Calculations on ordered In0.75Ga0.25Se (P3m1) with r2SCAN+D3(BJ) yield a theoretical band gap of 0.77 eV.
Calculations on a freestanding sheet of ordered Sn0.5Ge0.5Sb2Te4 (C2/m) (thickness 1 layer) with rev-vdW-DF2 yield an ionization energy of 4.93 eV.
Calculations on Nb2WCrN2 (110) (P4mm) (slab thickness = 4.3 Å) with optB88-vdW (remark: doubtful) yield a density of states within about 0.2 eV of the Fermi level of 0.695 states/eV per atom.
Calculations on the point defect Sb_Pb in ordered PbS0.5Se0.5 (R-3m) (biaxially strained by +1.5% in the (0001) plane ({111} in cubic notation), substituted fraction 1/14) with PET-OMAD-S (machine-learned potential) yield a substitution energy of 0.97 eV.
With LDA, we obtain for NiCu2Al3 (P2/m) a density of states within about 0.4 eV of the Fermi level of 0.221 states/eV per atom.
Calculations on ordered CoGa0.5Al0.5 (110) (P4/mmm) (slab thickness = 6.0 Å) with PBEsol yield a density of states within about 0.2 eV of the Fermi level of 0.872 states/eV per atom.
With PBEsol, we obtain for the (001) facet of low cristobalite (SiO2) (slab thickness = 8.8 Å) a surface energy of 2.05 J/m2. In the lab, SiO2 (amorphous) shows a mean surface energy of 0.26 J/m² (296 K, total surface energy (enthalpy), heat of solution).
With HSE06@PBE, we obtain for a (110)-oriented film of CdO (around 14 angstroms thick, outermost cadmium swapped out for magnesium) a theoretical band gap of 1.48 eV.
With PBEsol, we obtain for HfZr2CN2 (10-10) (P-3m1) (slab thickness = 11.2 Å) a surface energy of 2.96 J/m2.
Calculations on ordered Hf0.5Ti0.5Si (010) (Pmn21) (slab thickness = 19.9 Å) with PBE yield a theoretical band gap of 0.00 eV.
Calculations on Ba2InBi (010) (Amm2) (slab thickness = 10.6 Å) with PBE yield a surface energy of 0.55 J/m2.
Calculations on galena (PbS) (Fm-3m) with r2SCAN (remark: doubtful: it includes the strain energy of another functional's geometry) yield an energy of formation of -0.70 eV/atom. Measurements on it find a formation enthalpy of -100.4 kJ/mol (298 K).